Calculated properties

Task: estimate the HISS result for H_O (one H on an O site) in amorphous In-Ga-Zn oxide with In:Ga:Zn = 2:1:2 (remark: a learned potential made the glass; not checked against measurements; leaves out sites that trap nothing; some of its traps are shallow in r2SCAN, and may ionise in a larger cell).
Answer: standard deviation over sites of the transition level (+1/-1) 0.20 eV and standard deviation over sites of the transition level (+1/-1, after any downhill hop at each charge) 0.25 eV

Task: estimate the rev-vdW-DF2 result for an ordered monolayer of the sulfonic acid C12H26O3S (R-SO3H → RSO3* + ½ H2, R = dodecyl) on bare TiN(100) (3.74 molecules per nm², 1 per cell) (remark: this kind of calculation missed its lab check).
Answer: monolayer thickness (from the uncoated surface's top atom to the molecules', not counting H) 12.5 Å

Q: What does rev-vdW-DF2 give for Co/Si-terminated CoSi(100) with one Co atom 4.3 Å below the surface replaced by W?
A: The height of W above the clean surface's top atoms is -4.25 Å, the displacement of W from the lattice site is 0.10 Å, the distance from W to the nearest Si is 2.39 Å, the distance from W to the nearest Co is 2.72 Å, the Bader charge of W is -0.03 e and the largest displacement of a host atom is 0.18 Å.

Task: estimate the DFT (PBEsol) result for a (110) superlattice of perovskite SrTiO3 and BaZrO3 (2 and 2 cation planes in turn, stress-free, space group P2, pseudocubic axes a ≤ b) (remark: the same calculation in r2SCAN+rVV10 missed its lab check; the cell is polar, so this may be a frozen ferroelectric's response; omits the quantum motion that keeps real SrTiO3 non-polar).
Answer: soft-mode frequency along a 36 cm-1, soft-mode frequency along b 36 cm-1, soft-mode frequency along c 71 cm-1, soft-mode share of the ionic permittivity along a 0.17, soft-mode share of the ionic permittivity along b 0.30 and soft-mode share of the ionic permittivity along c 0.11

Task: estimate the HSE06 on r2SCAN geometries result for an O atom (bonded to 1 Ga and 2 Zn; 2.43 Å from the defect) at an O vacancy holding one H (charge -1; as H on metal; the missing O was bonded to 1 In, 1 Ga and 2 Zn; nearest metals Zn at 1.9 Å, Ga at 1.9 Å, In at 2.2 Å, Zn at 2.3 Å and Zn at 3.4 Å) in In-Ga-Zn oxide (amorphous, 5:1:6 metal atomic ratio) (remark: such values missed their lab check; a learned potential made the glass; it may ionize in a larger cell; metals trap two of the electrons, and in HSE06 such forms are almost never as stable as charge +1).
Answer: quadrupole coupling C_Q of ¹⁷O 4.02 MHz

Task: estimate the scalar-relativistic MP2 result for an isolated pair of neutral H and In atoms (lowest electronic state found, relative to the separate atoms) (remark: not checked against measurements).
Answer: interaction energy (0.6 Å apart) 64.40 eV, interaction energy (0.7 Å apart) 38.66 eV, interaction energy (0.8 Å apart) 23.78 eV, interaction energy (0.9 Å apart) 14.45 eV, interaction energy (1 Å apart) 8.378 eV and interaction energy (1.1 Å apart) 4.360 eV

Q: What does B3LYP-D4/C-PCM give for the first transition state in the aqueous oxidation of the Si-Si bond of SiF-Si across the dimer of a nine-atom cage cut from Si(100) and capped with H (a cluster model of silicon) by peracetic acid (3 further explicit waters, etchant at 1 mol/L, multistep oxidation; at this point: Si-O forms and H transfer)?
A: The Si-Si distance (bond to the leaving group) is 2.392 Å, the magnitude of the imaginary frequency is 297 cm-1, the Si-O distance (forming bond) is 2.121 Å and the angle between the forming bond and the bond to the leaving group is 79 degrees.

Q: What does HSE06 ΔSCF on r2SCAN+rVV10 geometries give for an F atom (in FN; bonded to N) of reacted NF3 (split into FN (on O) and 2 × F (on Hf)) on monoclinic HfO<sub>2</sub>(-111) hydroxylated to 2.3 bridged and 2.3 terminal OH groups/nm² (surface coverage 0.76 nm⁻²) (remark: its lab check passed, but had no case like this; other products may be lower; less sure, as electrons probably drifted into a level that the hole pulls down)?
A: The core-level F 1s binding energy (from the vacuum level of the adsorbate-free surface, calibrated to one measured line) is 690.87 eV.

Task: estimate the HSE06 hybrid DFT result for the O<sub>i</sub>–Ga<sub>Zn</sub> pair in indium gallium zinc oxide (InGaZnO<sub>4</sub>) [#10] (Ga and Zn ordered in rows, charge 0, spin 1/2, about C1 symmetry, nucleus: In with 6 O at 2.15 to 2.23 Å, 3.49 Å from the atom with the most spin) (remark: this charge is never the stable one).
Answer: quadrupole coupling eQVzz/h of ¹¹⁵In 147 MHz, field-gradient asymmetry η 0.50 and net spin on the atom (in its Voronoi cell) 0.000 electrons

Q: What does r2SCAN+rVV10 give for the reaction Cu* + Cl* + Hhfac(g) → Cu(hfac)* + HCl(g) at a top Cu atom (originally bonded to 4 Cl) on CuCl2(001) (1.67 nm² cell) (remark: not checked against measurements; a lower magnetic state may exist)?
A: The reaction energy of the ligand's uptake is 1.43 eV.

Q: What does ωB97M-V/SMD//B3LYP-D4 with no outer waters give for [Mg(C<sub>6</sub>H<sub>5</sub>O<sub>7</sub>)(H<sub>2</sub>O)<sub>3</sub>]- in aqueous media (octahedral, singlet, ligand bound by 1 alcohol OH and 2 carboxyl O, protonated at coordinated alcohol O; ligand, in any protonation state: citrate)?
A: The HOMO energy is -9.534 eV, the LUMO energy (may be a diffuse state) is 0.547 eV, the continuum solvation energy is -507.9 kJ/mol and the dipole moment (about the center of mass) is 26.08 D.

Task: estimate the ωB97X-D3(BJ) result for gaseous Si2H5Cl (name: chlorodisilane).
Answer: Hirshfeld charge on the SiH3 group 0.02 e, Hirshfeld charge on the SiH2 group 0.11 e and Hirshfeld charge on the Cl atom -0.13 e

Q: What does r2SCAN+rVV10 give for trimethoxy(propyl)silane adsorbed on pristine Mo(110) (1.12 nm² supercell) (remark: the adsorbed molecule has a nearly broken bond)?
A: The molecular adsorption energy (negative if bound) is -2.03 eV.

Q: What does r2SCAN-D4//ωB97X-D3(BJ) give for the gas-phase dissociative electron attachment e⁻ + Mo(acac) → Mo + acac⁻ (acac: acetylacetonato) (remark: not checked against measurements; a ground state's spin is unsure)?
A: The thermochemical threshold energy at 0 K is 0.35 eV.

Q: What does HSE06 + transition-state theory with r2SCAN prefactors give for V_O in a-In-Ga-Zn-O (In:Ga:Zn = 2:1:3) (162-atom cell, configuration 7) (remark: a learned potential made the glass; not checked against measurements)?
A: The log10 of the defect's diffusivity in cm²/s (at 100 °C, Fermi level at the conduction band minimum, with trapping at charge 0) is -20.2, the log10 of the defect's diffusivity in cm²/s (at 200 °C, Fermi level at the conduction band minimum, with trapping at charge 0) is -16.1, the log10 of the defect's diffusivity in cm²/s (at 300 °C, Fermi level at the conduction band minimum, with trapping at charge 0) is -13.5 and the log10 of the defect's diffusivity in cm²/s (at 400 °C, Fermi level at the conduction band minimum, with trapping at charge 0) is -11.6.

Task: estimate the r2SCAN+rVV10 result for an AbA-BcB-CaC-AcA stacked WSe<sub>2</sub> homostructure of 4 layers (stacking order: bottom → top, anions: uppercase) (remark: not checked against measurements).
Answer: valence band maximum relative to the vacuum above (at Γ) -5.108 eV, share of the valence band maximum on layer 1 from the bottom 5 %, share of the valence band maximum on layer 2 from the bottom 32 %, share of the valence band maximum on layer 3 from the bottom 48 %, share of the valence band maximum on layer 4 from the bottom 15 % and conduction band minimum relative to the vacuum above (at 0.53 of the way from Γ to K) -3.832 eV

Task: estimate the r2SCAN+rVV10 result for Al-substituted rutile TiO<sub>2</sub> (8-f.u. supercell, 2 Al_Ti, 1 oxygen vacancy) (coherent epitaxial (101) film on MoO<sub>2</sub>, most stable of the arrangements tested, P1 structure) (remark: not checked against measurements).
Answer: effective coordination number of Ti 4.9, largest displacement of Ti from its ideal site 0.49 Å and largest displacement of O from its ideal site 0.29 Å

Task: estimate the HSE06 hybrid DFT result for Al on Ga's site next to a vacancy of Ga in β-Ga2O3 [C2/m] (charge -1, spin 1, on the Ga site with 4 O at a mean 1.84 Å and the Ga site with 4 O at a mean 1.84 Å, about C2h symmetry, nucleus: Ga with 4 O at 1.82 to 1.88 Å, 3.23 Å from the atom with the most spin, mean of 4 alike) (remark: the isotropic part lacks core polarization).
Answer: principal ⁶⁹Ga hyperfine value (smallest in size) -1.16 MHz, principal ⁶⁹Ga hyperfine value (middle in size) -1.73 MHz and principal ⁶⁹Ga hyperfine value (largest in size) -1.80 MHz

Q: What does HSE06 at r2SCAN's lattice give for the H<sub>i</sub>–V<sub>N</sub> pair in aluminium nitride (AlN) (charge 0, Cs symmetry, local vibrational mode: the 3rd highest of 3, a bend or wag of H across its bonds to Al and Al)?
A: The harmonic wavenumber is 1055 cm-1.

Task: estimate the LAK on r2SCAN geometries result for an O atom (bonded to 1 Ga and 3 Zn; 3.69 Å from the defect) at an O vacancy holding one H (charge +1; as H on metal; the missing O was bonded to 4 Zn; nearest metals Zn at 1.8 Å, Zn at 1.9 Å, Zn at 1.9 Å, Zn at 2.7 Å and Ga at 3.8 Å) in amorphous GaZnO_x (Ga/Zn = 1/5) (remark: such values missed their lab check; a learned potential made the glass).
Answer: quadrupole coupling C_Q of ¹⁷O -2.43 MHz

Task: estimate the ωB97M-V//ωB97X-D3(BJ) result for the gas-phase dissociation W(NtBu)2⁻ → W(NtBu) + NtBu⁻ (remark: not checked against measurements).
Answer: dissociation energy at 0 K 6.24 eV

Q: What does optB88-vdW//rev-vdW-DF2 give for tetragonal WSi2 [I4/mmm] (remark: not checked against measurements)?
A: The harmonic free energy of formation at 200 °C is -0.172 eV/atom, the harmonic free energy of formation at 300 °C is -0.171 eV/atom and the harmonic free energy of formation at 400 °C is -0.169 eV/atom.

Q: What does r2SCAN meta-GGA give for Cl at the coincidence interface of Mo(110) with Ta-terminated WC-type TaN(0001) (one solute atom per 1.05 nm², matched at 15:14 surface cells, rotated by 0.4°, TaN strained by 1.4% and -0.7%) (remark: not checked against measurements; an idealized interface, with no sites tried inside the TaN; the host has moments that may be an artifact)?
A: The free-surface segregation energy from a substitutional site in bulk Mo (negative if bound) (solute on the TaN fracture surface) is -7.09 eV.

Task: estimate the transition-state theory on PBE0-D3(BJ) result for the gas-phase reaction Zr(MeCp)2Me(OMe) + NH3 → Zr(MeCp)2(NH2)(OMe) + CH4 (remark: not checked against measurements; the barrier from the reactants' complex may be much higher).
Answer: log10 of the rate per molecule in s⁻¹ under 100 Pa of the co-reactant (200 °C) -7.5, log10 of the rate per molecule in s⁻¹ under 100 Pa of the co-reactant (300 °C) -5.8 and log10 of the rate per molecule in s⁻¹ under 100 Pa of the co-reactant (400 °C) -4.6

Task: estimate the LAK on r2SCAN geometries result for a Zn atom (bonded to 4 O; 3.25 Å from the defect) at an O vacancy holding one H (charge +1; as H on metal; the missing O was bonded to 2 In, 1 Ga and 1 Zn; nearest metals In at 1.8 Å, Zn at 2.2 Å, Ga at 2.2 Å, In at 2.5 Å and Zn at 3.4 Å) in amorphous In-Ga-Zn oxide (In:Ga:Zn = 1:3:6) (remark: such values missed their lab check; a learned potential made the glass; includes a lasting rearrangement of the glass).
Answer: quadrupole coupling C_Q of ⁶⁷Zn 23.1 MHz

Task: estimate the ωB97X-D3(BJ) result for gaseous P(O)H2 (name: dihydridooxophosphorus).
Answer: P-O distance 1.493 Å, P-H distance (center to ligand) 1.418 Å, H-P-H angle 102 degrees and H-P-O angle 114 degrees

Task: estimate the B2GP-PLYP-D3(BJ)//ωB97X-D3(BJ) result for the gas-phase dissociative electron attachment e⁻ + Ru(dmpd)2 → Ru(dmpd)⁻ + dmpd (dmpd: 2,4-dimethylpentadienyl) (remark: not checked against measurements; spin-contaminated).
Answer: thermochemical threshold energy at 0 K 4.68 eV

Task: estimate the ωB97M-V//ωB97X-D3(BJ) result for gaseous AsO2Br (name: bromodioxoarsenic).
Answer: O 2p share of the extra electron's orbital in the relaxed anion 44 %, Br 4p share of the extra electron's orbital in the relaxed anion 18 %, As 4s share of the extra electron's orbital in the relaxed anion 18 %, As 4p share of the extra electron's orbital in the relaxed anion 16 %, share of the extra electron's orbital in the relaxed anion that lies outside the free atoms' occupied shells 5 % and root-mean-square radius of the extra electron's orbital in the relaxed anion 2.0 Å

Q: What does ωB97M-V//ωB97X-D3(BJ) give for (SiF<sub>3</sub>)<sub>2</sub>O⁺ → F⁺ + SiF<sub>3</sub>OSiF<sub>2</sub> in the gas phase (parent molecule: hexafluorodisiloxane) (remark: not checked against measurements)?
A: The dissociation energy at 0 K is 11.33 eV.

Q: What does rev-vdW-DF2//r2SCAN+rVV10 give for the reaction [C2H2N3]H* + Ru(EtCp)2 → [C2H2N3]Ru(EtCp)* + EtCpH (Ru(EtCp)2 = bis(ethylcyclopentadienyl)ruthenium) at a full inhibitor layer of 1,2,4-triazole (bound by triazole → C2H3N3*; 3.8 per nm²) on pristine Ru(0001) (1.57 nm² supercell) (remark: not checked against measurements)?
A: The transition-state energy (relative to the separated reactants) is 1.86 eV, the activation barrier (from the adsorbed state) is 2.57 eV, the reaction energy (from the separated reactants to the adsorbed products) is 1.66 eV and the reaction energy (from the separated reactants to the separated products) is 2.91 eV.

Task: estimate the PBEsol (partly with r2SCAN force constants) + T-matrix and Boltzmann transport result for a Cr<sub>C</sub> center in 3C-carborundum [#216] (charge state +1, 3 unpaired electrons, off-site Cr resembling a vacancy-interstitial pair, free-carrier scattering neglected, defect concentration 1 × 10²⁰ cm⁻³) (remark: the same calculation in r2SCAN missed its lab check on dopants that give free carriers; the defect's scattering is probably a little low; leaves out scattering by the defect's spin or reorientation).
Answer: mean phonon-defect scattering rate (2 THz) 4.0 ns⁻¹, mean phonon-defect scattering rate (3 THz) 380 ns⁻¹, mean phonon-defect scattering rate (4 THz) 35 ns⁻¹, mean phonon-defect scattering rate (6 THz) 160 ns⁻¹, mean phonon-defect scattering rate (8 THz) 210 ns⁻¹ and mean phonon-defect scattering rate (12 THz) 180 ns⁻¹

Q: What does r2SCAN meta-GGA give for Cu on Ge's site in diamond-cubic Ge [Fd-3m] (in its lowest form at each charge)?
A: The relaxation volume (charge -2, Fermi level at the valence band top) is -2.2 Å³, the relaxation volume (charge -2, Fermi level at the conduction band bottom) is -17.1 Å³, the slope of the formation energy with tensile biaxial strain in the (001) plane (charge -2, Fermi level at the valence band top, minimum over orientations) is -49 meV/%, the slope of the formation energy with tensile biaxial strain in the (001) plane (charge -2, Fermi level at the valence band top, maximum over orientations) is 44 meV/%, the slope of the formation energy with tensile strain under uniaxial stress along [110] (charge -2, Fermi level at the valence band top, minimum over orientations) is -24 meV/% and the slope of the formation energy with tensile strain under uniaxial stress along [110] (charge -2, Fermi level at the valence band top, maximum over orientations) is 21 meV/%.